Crystal & Symmetry & Method & Result \\
\hline
CoTi$_{2}$H$_{2}$ & I4/mmm & PET-OMat-S (machine-learned potential) & elastic constant C44 51.52 GPa; Poisson's ratio (Hill average) 0.354; longitudinal speed of sound in a polycrystal 6.357 km/s; transverse speed of sound in a polycrystal 3.025 km/s; elastic Debye temperature 476.2 K \\
Ag$_{2}$NaCl$_{3}$ & I4/mmm & PET-OMat-S (machine-learned potential) & elastic constant C44 9.70 GPa; Poisson's ratio (Hill average) 0.366; longitudinal speed of sound in a polycrystal 3.367 km/s; transverse speed of sound in a polycrystal 1.549 km/s; elastic Debye temperature 184.6 K \\
ZrSeH$_{2}$ & R3m & DFT (PBEsol) & elastic constant C44 49.85 GPa; Poisson's ratio (Hill average) 0.234; longitudinal speed of sound in a polycrystal 5.836 km/s; transverse speed of sound in a polycrystal 3.440 km/s; elastic Debye temperature 496.7 K \\
ZnAu$_{2}$Sc$_{2}$Al$_{3}$ & P$\bar{4}$m2 & SevenNet-l3i5 (machine-learned potential) & elastic constant C44 14.30 GPa; Poisson's ratio (Hill average) 0.409; longitudinal speed of sound in a polycrystal 4.081 km/s; transverse speed of sound in a polycrystal 1.604 km/s; elastic Debye temperature 208.7 K \\
ZnHfO3 & R-3 & PBEsol0 & elastic constant C44 33.25 GPa; highest zone-centre vibration of the computed cell 687.0 cm⁻¹; Poisson's ratio (Hill average) 0.378; longitudinal speed of sound in a polycrystal 5.364 km/s; transverse speed of sound in a polycrystal 2.378 km/s; elastic Debye temperature 356.2 K \\
Ga$_{5}$PAsSb$_{3}$ & R3m & PET-OMat-S (machine-learned potential) & elastic constant C44 27.60 GPa; Poisson's ratio (Hill average) 0.247; Vickers hardness (empirical estimate) 4.650 GPa; longitudinal speed of sound in a polycrystal 4.256 km/s; transverse speed of sound in a polycrystal 2.467 km/s; elastic Debye temperature 272.0 K \\
AlCu$_{2}$Ni & P4/mmm & PET-OMat-S (machine-learned potential) & elastic constant C44 91.10 GPa; Poisson's ratio (Hill average) 0.321 \\
Ga$_{2}$MgSc$_{3}$ & P4/mmm & PET-OMAD-S (machine-learned potential) & elastic constant C44 65.53 GPa; Poisson's ratio (Hill average) 0.277 \\
Ta$_{2}$CSb & P6$_{3}$/mmc & SevenNet-0 (machine-learned potential) & elastic constant C44 32.80 GPa; Poisson's ratio (Hill average) 0.381; longitudinal speed of sound in a polycrystal 4.087 km/s; transverse speed of sound in a polycrystal 1.792 km/s; elastic Debye temperature 239.2 K \\
ScInS2 & R3m & PET-OMAD-S (machine-learned potential) & elastic constant C44 21.99 GPa; Poisson's ratio (Hill average) 0.270; longitudinal speed of sound in a polycrystal 4.485 km/s; transverse speed of sound in a polycrystal 2.517 km/s; elastic Debye temperature 299.8 K \\
AuTiB & P$\bar{3}$m1 & MACE-MPA-0 (machine-learned potential) & elastic constant C44 10.79 GPa; Poisson's ratio (Hill average) 0.321; longitudinal speed of sound in a polycrystal 3.424 km/s; transverse speed of sound in a polycrystal 1.757 km/s; elastic Debye temperature 245.3 K \\
GaSiO$_{3}$ & P$\bar{3}$1m & SevenNet-0 (machine-learned potential) & elastic constant C44 33.40 GPa; Poisson's ratio (Hill average) 0.302; longitudinal speed of sound in a polycrystal 6.801 km/s; transverse speed of sound in a polycrystal 3.622 km/s; elastic Debye temperature 525.9 K \\